DFT results

intermediate structure of antiparallel bilayer SnS₂ halfway between its AbC-AcB and AbC-BaC states, layers pressed together at 1 GPa, registry given from bottom to top, anions as capital letters; optB86b-vdW (remark: not checked against measurements; sensitive to the choice of valence shells); energy (enthalpy) change on going from AbC AcB to this stacking 28.92 meV per unit cell; d_int (distance between the layers' facing atomic planes) 2.922 Å